Simulation summary

According to DFT-PBEsol, CrHf$_{2}$In in P4/mmm, no. 123 (+2.4% uniaxial strain along [100]) (remark: doubtful: differences from other cells or methods may come from unequal k-meshes, smearings or other settings; without LO-TO splitting) has a highest optical phonon frequency at Γ of 206 cm^-1.